We ran PET-OMat-S (machine-learned potential) on Al2AsBN4 (Pm, no. 6) (-0.75% isotropic strain within the (001) plane) and found that its volume is 10 Å³/atom. We ran PET-OMat-S (machine-learned potential) on PtNiCo2 (P4mm) and found that its volume is 12 Å³/atom. We ran optB88-vdW on hcp Ir (remark: without LO-TO splitting) and found that its top optical phonon is 193 cm-1. When FNTi (F-43m, no. 216) is calculated with PBE+U, the volume is 10 Å³/atom. We ran GGA-PBE on FeNiSe2 (P-4m2, no. 115) (remark: not the ground state) and found that its density of states within about 0.2 eV of the Fermi level is 0.823 states/eV per atom, its mean Fermi velocity is 2.454 10⁵ m/s, its spin polarisation near the Fermi level is 54.80 % and its largest spin moment on one atom is 1.477 μB. We ran LDA on Cl8Li6Mg (Fm-3m, no. 225) (-1.5% isotropic strain within the (110) plane) and found that its theoretical smallest direct gap is 6.011 eV. We ran GGA-PBE on CrGa4 (Immm, no. 71) (remark: not the ground state; doubtful: it includes the strain energy of another functional's geometry) and found that its energy of formation is 0.2 eV/atom. We ran r²SCAN on Sr2NiP2O8 (C2/m) and found that its net moment is 0.0 μB/atom. When Ga2LiPd (Fm-3m, no. 225) (at 15 GPa) is calculated with PET-OMat-S (machine-learned potential) (remark: without LO-TO splitting), the top optical phonon is 416 cm-1. We ran GFN1-xTB (tight binding) on ordered Hf0.25Zr0.75Se2 (I-42m, no. 121) and found that its volume is 24 Å³/atom. We ran GGA-PBE on L12-ordered Au3Cu and found that its lowest optical phonon at the zone centre (negative if imaginary) is 78.05 cm⁻¹. When AsGaP2Se6 (P21, no. 4) (+1% isotropic strain within the (100) plane) is calculated with LDA, the theoretical band gap is 0.5 eV. When Al3AsP2 (P3m1, no. 156) is calculated with PET-OMAD-S (machine-learned potential), the lowest optical phonon at the zone centre (negative if imaginary) is 70.94 cm⁻¹. We ran r²SCAN on AlGaO3 (R3m, no. 160) (remark: doubtful: it includes the strain energy of another functional's geometry) and found that its energy of formation is -2.6 eV/atom. We ran GGA-PBE on AuO6PSn2 (Pmm2, no. 25) and found that its energy of formation is -0.9 eV/atom. When tetragonal HfO3Sr (I4/mcm, no. 140) is calculated with LAK (remark: doubtful: it includes the strain energy of another functional's geometry), the energy relative to the Pm-3m structure is -24.50 meV/atom. We ran PET-MAD-S 1.6 (machine-learned potential) on ordered Sn0.5Ge0.5S (R-3m, no. 166) and found that its elastic constant C44 is 50.29 GPa, its Poisson's ratio (Hill average) is 0.256, its longitudinal speed of sound in a polycrystal is 4.593 km/s, its transverse speed of sound in a polycrystal is 2.632 km/s and its elastic Debye temperature is 309.3 K. We ran GGA-PBEsol on As (Pm-3m, no. 221) and found that its Poisson's ratio (Hill average) is 0.295, its longitudinal speed of sound in a polycrystal is 4.737 km/s, its transverse speed of sound in a polycrystal is 2.556 km/s and its elastic Debye temperature is 315.5 K. In the lab, As (rhombohedral, R-3m) shows a Debye temperature of 285 K (mean value). When Li2AgP (P63/mmc) (at 4.5 GPa) is calculated with revPBE, the theoretical band gap is 0.0 eV. We ran GGA-PBEsol on α-Al2S4Zn and found that its lattice constant a is 9.973 Å, its density is 3.316 g/cm³ and its mean distance to the nearest neighbour is 2.342 Å. Experimentally, Al2S4Zn (Fd-3m) has a = 9.968 Å (spinel) and a density of 3.306 g/cm³ (spinel, calculated from lattice parameter). We ran rev-vdW-DF2 on AgAl2Cu (P2/m, no. 10) ((001) in-plane biaxial strain of +2.4%, no out-of-plane cell relaxation) and found that its density of states at the Fermi level is 0.324 states/eV per atom, its mean Fermi velocity is 9.302 10⁵ m/s, its energy relative to the unstrained cell is 11.05 meV/atom and its mean in-plane stress, positive in tension is 4.535 GPa. When LiBeAs (P4/nmm) is calculated with WC, the bulk modulus is 63 GPa. When F3O4PSn3 (R3, no. 146) (-0.8% axial strain in the [1-100] direction) is calculated with MACE-MPA-0 (machine-learned potential), the energy relative to the unstrained cell is 0.079 meV/atom and the uniaxial stress, positive in tension is -0.168 GPa. We ran GGA-PBEsol on AlGa2O6Sc (P1, no. 1) (+1% isotropic strain within the (100) plane) and found that its longest distance from Al to its first shell of neighbours is 2.075 Å and its strain normal to the (100) plane is -1.059 %.